First-principles data

1. cubic Al₄AsP₃ (space group P4̄3m, #215): DFT-PBE average electron effective mass 0.30 m_e
2. monoclinic Hf₃S₄Se₂ (space group C2/m, #12), free-standing 2D crystal, 1-layer: PBE+D3(BJ) (remark: doubtful) average electron effective mass 0.39 m_e
3. monoclinic HfZrS₄ (space group P2₁/m, #11): vdW-DF (remark: doubtful) average electron effective mass 0.62 m_e
4. monoclinic CsRb₃Ga₄S₈ (space group C2, #5): DFT (r2SCAN) (remark: doubtful) average electron effective mass 0.33 m_e
5. monoclinic Ge₅SiAsP₅ (space group Cm, #8): PBE+D3(BJ) (remark: doubtful) average electron effective mass 0.35 m_e
6. rhombohedral GeSb₂Se₂Te₂ (space group R3m, #160): DFT (LDA) average electron effective mass 0.13 m_e
7. O1-nickel(IV) oxide: PBE+D3(BJ) average electron effective mass 0.81 m_e
8. monoclinic Mo₂S₃Se (space group Pm, #6), free-standing 2D crystal, layer count 2: DFT (r2SCAN) average electron effective mass 0.48 m_e
9. tetragonal YSc₇In₄N₁₂ (space group I4mm, #107): r2SCAN+rVV10 average electron effective mass 0.29 m_e
10. rhombohedral Mg₆P₃Br₂Cl (space group R32, #155): DFT-PBE average electron effective mass 0.23 m_e
11. tetragonal CsRb₃Pt₂Cl₁₂ (space group P4̄m2, #115): DFT-PBE (remark: doubtful) average electron effective mass 0.90 m_e
12. Cd6Hg2SeSTe6 (space group R3m): GLLB-SC average electron effective mass 0.07 m_e